Simulation summary

HSE06 on r2SCAN geometries run on InGaZnO4 (amorphous), Ga atom (neighbours O at 1.78, 1.85 and 1.87 Å; nearest metal Zn at 2.81 Å; 1.7 Å from the defect) with the most spin in its sphere at an O vacancy (charge +1; the missing O was bonded to 2 In, 1 Ga and 1 Zn; nearest metals Ga at 1.7 Å, In at 2.4 Å, Zn at 2.6 Å, In at 2.8 Å and Zn at 3.2 Å) (remark: not checked against measurements; a learned potential made the glass; this method's Ga and In couplings were 30 to 70% too small in two measured radicals; the isotropic part lacks core polarization; this form is never the stable one in HSE06) finished: isotropic ⁶⁹Ga hyperfine interaction A_iso = 1629 MHz, ⁶⁹Ga hyperfine tensor eigenvalue closest to zero = 1564 MHz, ⁶⁹Ga hyperfine tensor eigenvalue of second-largest magnitude = 1565 MHz, ⁶⁹Ga HFC tensor principal value of greatest magnitude = 1758 MHz
LAK on r2SCAN geometries run on a-InGaZnO (In:Ga:Zn = 5:1:6), In atom (bonded to 4 O; 3.88 Å from the defect) at an O vacancy holding one H (charge +1; as H on metal; the missing O was bonded to 1 In, 1 Ga and 1 Zn; nearest metals Ga at 1.8 Å, Zn at 2.0 Å, In at 2.5 Å, Zn at 3.3 Å and In at 3.8 Å) (remark: such values missed their lab check, which had only other elements; a learned potential made the glass) finished: quadrupole coupling constant C_Q of ¹¹⁵In = 271 MHz
r2SCAN+rVV10 run on wurtzite-structured Ga0.67Sc0.33N(0001) thin film with molybdenum-terminated MoN(0001) top and bottom electrodes shorted together, 8 cation planes thick, ordered alloy with zigzag chains of the rarer cation, NiAs-type MoN strained to fit the film, single domain (remark: the same calculation in HSE06 missed its lab check; an interface reacted) finished: EC − EF at the interface that the polarisation points away from = 1.10 eV, φBn at the interface where P points from the film into the electrode = 1.12 eV, hole Schottky barrier height with polarization pointing away from the interface = 2.35 eV, depth of the valence-band maximum below the electrode Fermi level (P toward the interface) = 2.32 eV
r2SCAN on r2SCAN+rVV10 geometries run on surface of dried amorphous SiO2, with exposed Si atoms under strain and 1.4 free OH per square nanometre, C atom (in C2H4; bonded to 2 H and C, and to O of the surface) of reacted C2H4 (inserted into a surface Si-O bond), at a coverage of 0.69/nm² (remark: one small patch, and a learned potential made the glass; the surface is metastable, as it has a lower form; other products may be lower) finished: Bader charge on C in the ground state = 0.47 e, Bader charge of C with the core hole (hole charge included) = -0.57 e, ΔN_Bader of the adsorbate (core-hole state minus ground state, overestimates charge transfer) = 0.63
harmonic transition-state theory on r2SCAN+rVV10//rev-vdW-DF2 run on reaction CHC* → CH* + C* on Al/Sc-terminated Al3Sc(111) precovered with 13.8 N per nm², 1.16 nm² of surface per periodic cell (remark: the same calculation in rev-vdW-DF2 missed its lab check on clean surfaces' barriers; the surface itself rearranges; the layer rearranges into a higher form than its reference, and a lower one may exist; an adsorbed state may be short-lived; an adsorbed atom has sunk below the surface; the layer has a lower arrangement that the search missed; the barrier may be too high, as the path starts above the reactants' lowest state; counts from the reactant's rearranged layer; the top may be too high, as its layer is in a higher form than the reactant's; the layer is metastable) finished: base-10 logarithm of the per-site reverse rate constant in s⁻¹ at 300 °C and unit coverages = -5.7
r2SCAN+rVV10 run on tetrakis(dimethylamido)hafnium adsorbed on bare Pt(111), not dissociated, surface concentration 0.94E14 cm-2 finished: slab deformation energy = 0.26 eV, distortion energy of the adsorbate, E_dist,ads = 3.04 eV, interaction energy of the strained adsorbate and surface in the distortion/interaction analysis = -7.52 eV, non-local dispersion part of the adsorption energy = -1.45 eV
optB88-vdW//rev-vdW-DF2 run on surface reaction CH3Br_ads → CH3_ads + Br_ads on single-crystal Mo(111) (remark: not checked against measurements) finished: ΔrE for separately adsorbed species = -2.40 eV
transition-state theory on ωB97M-V//PBE0-D3(BJ) run on gas-phase reaction Al(iBu)Cl2 → AlHCl2 + Me2C=CH2 (remark: not checked against measurements) finished: log10 of the HPL rate constant k∞ in s⁻¹ at 200 °C = -1.3, log10 of the HPL rate constant k∞ in s⁻¹ at 300 °C = 1.2, log10 of the HPL rate constant k∞ in s⁻¹ at 400 °C = 2.9
r2SCAN-D4/SMD//B3LYP-D4 with 12 explicit outer waters run on reaction [PbF2(H2O)](aq) ⇌ [PbF2(OH)]⁻(aq) + H⁺(aq) (remark: the same calculation in ωB97M-V/SMD missed its lab check; the method's mean absolute error on like measurements is 2.6 log units) finished: acidity constant pK_a at 25 °C = 6.2
B2GP-PLYP-D3(BJ)//ωB97X-D3(BJ) run on the gas-phase dissociative electron attachment e⁻ + CH2=CMeCOOMe → CH3OC(O)CCH2 + CH3⁻, parent molecule: methyl methacrylate (remark: not checked against measurements) finished: 0 K thermochemical limit for the reaction = 4.36 eV
r2SCAN+rVV10 run on amorphous SiOₓ with x = 1.5 (modelled as Si44O66), reaction Si-O + HF → Si-F + H-O of one molecule with one Si-O bond, at one 1.63 Å bond picked as typical, with the attacked Si bonded to 3 O and 1 Si, and the leaving O to 2 Si at an angle of 146° to the bond, with the molecule beside it, before it reacts (remark: the glass is a bond-switching model) finished: distance of the departing oxygen atom from the attacked silicon atom = 1.66 Å, distance of the molecule's fluorine atom from the attacked silicon atom = 3.70 Å, F–H distance (F from the molecule, H the transferred atom) = 0.95 Å, r(leaving O···transferred H) = 1.72 Å
hybrid DFT (HSE06) run on wurtzite Ga0.75Sc0.25N doped with 16.7% Y on the cation sites, unstressed single-domain crystal, disorder represented by a single Ga28Sc12Y8N48 quasirandom cell (remark: not checked against measurements) finished: piezoelectric stress constant e33 = 2.23 C m⁻², piezoelectric stress constant e31 = -0.58 C m⁻², piezoelectric stress constant e15 = -0.26 C m⁻², piezoelectric modulus e31,f of a laterally clamped film = -2.00 C m⁻²
HSE06 (relaxed in HSE06) run on self-trapped holes (a peroxide at charge +2) in amorphous In-Ga-Zn oxide (In:Ga:Zn = 1:2:1), on atoms within a few Å of an O site at the top of the valence band, originally bonded to Ga at 1.78 Å, Zn at 1.96 Å, In at 2.02 Å (remark: a learned potential made the glass; not checked against measurements, and a related check on crystals missed; one site in one model; includes a lasting rearrangement of the glass) finished: effective electron–electron correlation energy U = -0.66 eV
rev-vdW-DF2 run on 4-layer stack of WSi2N4 in AbBcBbA BcCaCcB AbBcBbA BcCaCcB stacking, site letters run upward through the stack, cations lowercase and anions uppercase (remark: not checked against measurements) finished: lattice parameter fixed to that of the isolated monolayer = 2.909 Å, areal binding energy per interlayer interface = 23.63 meV/Å^2, out-of-plane potential difference (top minus bottom, in vacuum) = 140.0 mV, OOP 2D polarization (positive when pointing up) = 1.240 pC/m
optB88-vdW//rev-vdW-DF2 run on the reaction Ir(acac)3* → Ir(acac)2* + acac* on Al/Ir-terminated IrAl(110), acac: acetylacetonate (remark: the same calculation in rev-vdW-DF2 missed its lab check; DFT didn't follow the whole path) finished: transition-state energy relative to the adsorbed reactant = 0.80 eV, transition-state energy referenced to the vapor-phase reactant = -0.65 eV
transition-state theory on rev-vdW-DF2//r2SCAN+rVV10 (no better than guessing on published processes) run on uncovered Ru(0001) compared with a SiOCH surrogate, methylated amorphous SiO2 carrying 2.8 Si-bound CH3 and 1.4 OH per nm², initial uptake of bis(ethylcyclopentadienyl)ruthenium after the inhibitor acetylacetone (enol) (100 Pa; a full layer wherever it stays), P_prec = 10 Pa (remark: this method missed its lab check on sticking probabilities; first steps on ideal surfaces, not a film's selectivity; one patch of a glass that a learned potential made; the slab may have a lower form; this approach missed its lab check on selectivity; uptake on Ru(0001) is rough; uptake on SiOCH may be too high) finished: log10 of the Ru(0001)/SiOCH uptake rate ratio at 250 °C = 12.4, log10 of the Ru(0001)/SiOCH uptake rate ratio at 350 °C = 9.7
r2SCAN ΔSCF on HSE06 geometries run on Al0.25Ga0.75N(0001)–Al2O3 interface structure, O atom (bonded to 3 Al at 1.77 to 2.01 Å; 4.5 Å from the defect's centre; 5.1 Å into the amorphous Al2O3 from the interface at the N face (000-1) of Al0.25Ga0.75N) at an O vacancy (charge +2; 3.2 Å into the amorphous Al2O3 from the interface at the N face (000-1) of Al0.25Ga0.75N) in a stack (remark: atoms' shifts narrowly missed their lab check; one small model of the interface; the glass has partly ordered; includes a wider rearrangement of the stack; atoms move off their sites) finished: EB(O 1s, with defect) − EB(O 1s, same atom without defect) = 0.00 eV
HSE06//r2SCAN+rVV10 run on monolayer MoS2 with 8.6 S per nm² replaced by F, reaction S(surface) + 1/2 F2(g) → F(surface) + 1/2 S2(g), simulation cell with a 1.40 nm² cross-section parallel to the surface (remark: not checked against measurements; a rebuilt layer, which a real surface needn't reach) finished: mean reaction energy between zero coverage and this coverage = -0.52 eV
PBEsol on HSE06 geometries run on monoclinic zirconium(IV) oxide (#14), zirconium–oxygen divacancy (V(Zr)–V(O)), charge -3, spin 1/2, on the O site with 3 Zr at a mean 2.09 Å, about C1 symmetry, nucleus: O with 4 Zr at 2.12 to 2.28 Å, 4.93 Å from the atom with the most spin (remark: the sign means little, as η is near 1) finished: ¹⁷O quadrupolar coupling constant CQ = -0.78 MHz
r2SCAN + transition-state theory with a kT/h prefactor run on an O vacancy near the interface of amorphous Al2O3 on β-Ga2O3(-201), 1.1 Å into the β-Ga2O3 from interface 1, total charge +2, reaction: H in the O vacancy + H on a nearby anion → the vacancy + H2 (remark: one path at one site in one model; not checked against measurements) finished: common logarithm of the zero-point-corrected back-reaction rate in s⁻¹ at 125 °C = 10.5, common logarithm of the zero-point-corrected back-reaction rate in s⁻¹ at 400 °C = 11.7
DFT (r2SCAN) run on alpha-MoSi2 (I4/mmm), W on Mo's site (remark: not checked against measurements) finished: relaxation volume = 0.2 Å3, slope of the defect formation energy versus biaxial strain in the (001) plane (tensile positive) = -8 meV/%, strain derivative of the defect formation energy under uniaxial tension along [100] = -3 meV/%
transition-state theory on r2SCAN+rVV10 run on bare Ru(0001), isopropoxodimethylaluminium adsorbed on a full inhibitor layer of bis(dimethylamino)dimethylsilane (bound by SiMe2(NMe2)2 → SiC6H17N2* + ½ H2; 1.9 per nm²), 1.57 nm² cell, gas at 10 Pa (remark: not checked against measurements; with estimated vibrations) finished: common logarithm of the fraction of sites occupied by the intact molecule at equilibrium at 250 °C, disregarding reactions = -3.1
r2SCAN+rVV10 run on 4-layer stack of InSe in AbbA BaaB AccA CaaC stacking, site letters run upward through the stack, cations lowercase and anions uppercase (remark: not checked against measurements) finished: proportion of the conduction-band-edge state localised in layer 1 from the bottom = 19 %, proportion of the conduction-band-edge state localised in layer 2 from the bottom = 30 %, proportion of the conduction-band-edge state localised in layer 3 from the bottom = 31 %, proportion of the conduction-band-edge state localised in layer 4 from the bottom = 20 %
rev-vdW-DF2//PBE0-D3(BJ) run on the gas-phase reaction cyclo[C(CCH)CHCHCHCHCH] → cyclo[C(CCH)CHCCCHCH] + H2 (remark: not checked against measurements) finished: 298 K enthalpy of reaction = 369.4 kJ mol⁻¹